Computed values

| crystal | symmetry | case | functional | remark | computed band gap [eV] | experiment |
|---|---|---|---|---|---|---|
| AgCuZn4 | C2/m | (100)-plane biaxial strain: -3% | HSE06 | doubtful: it relaxed to a cell whose proportions differ from the given one's by over 8% | 0.0 | - |
| PbBi2Te2Se2 | P2/m | +3% uniaxial strain along [100] | N12-SX | - | 0.8 | - |
| chalcopyrite CuGaTe2 | I-42d | +0.5% uniaxial strain along [110] | HSE06 | - | 1.3 | unstrained CuGaTe2 (chalcopyrite, I-42d): band gap = 1.24 eV (direct) |
| TaPdTe4 | Cm | - | r2SCAN | - | 0.0 | - |
| Zr2InN | P6_3/mmc | - | HSE06 | - | 0.0 | - |
| Pb3Mg3SSe5 | P3m1 | +3% [0001]/[1-100] shear strain | HSE06 | - | 0.9 | - |
| ordered ReAl0.5Ga0.5Si | P4mm | - | LAK | - | 0.6 | - |
| Ta2CrGe3C6 | P3m1 | - | SCAN | - | 0.0 | - |
| Na2AgBiS4 | P2 | - | HSE06 | - | 0.0 | - |
| BaNi4InO7 | F-43m | - | rMS-RPBEl | - | 0.0 | - |
| Ba2Mg6In | P-3m1 | - | HISS | - | 0.0 | - |
| CuSn2As3 | Cc | +3% [100]/[010] shear strain | r2SCAN | - | 0.0 | - |
| IrN2 | P21/c | -2.25% biaxial strain in the (100) plane | HSE06 | - | 1.1 | - |
| Au8Zn2Mg | C2/m | - | HSE06 | - | 0.0 | - |
| V6NiP | Pm-3 | - | PBEsol | - | 0.0 | - |
| BaAl4Se7 | C2/c | - | HSE12s | - | 2.8 | - |
| Bi2GeO5 | Cmc2_1 | -3.6% uniaxial strain parallel to [010] | HSE06 | - | 3.9 | Bi2GeO5 (orthorhombic, Cmc21): optical gap = 3.35 eV (powder, nanostructure, from absorption edge near 370 nm, nanosheet microflowers, UV-vis diffuse reflectance) |
| Ba2PtNi3 | R-3m | - | HSE06 | - | 0.0 | - |
| RbKZnTe | F-43m | - | PBEsol | - | 1.7 | - |
| ordered Mg0.5Cd0.5Ag | P4/mmm | - | WC | - | 0.0 | - |
| C4H6N2Se4 | P-1 | at 1 gigapascals | LC-ωPBE | - | 5.7 | - |
| CH7N7O4 | Pc | (001)-plane biaxial strain: +2.4% | r2SCAN0 | - | 4.9 | - |
| hafnium trisulphide | Cmcm | (010)-plane biaxial strain: +2% | LDA | - | 0.9 | unstrained HfS3 (ZrSe3 type, P21/m): optical gap = 2.8 eV (optical absorption) |
| HfVO4 | P4/nmm | - | PBEsol+SOC | - | 0.0 | - |